Calculated properties

## CsCl-type CuZr
LDA results
density of states within about 0.2 eV of the Fermi level: 1.299 states/eV per atom

## LaYAl2O6 (space group P4/mmm)
r²SCAN results
mean electron effective mass: 0.53 m_e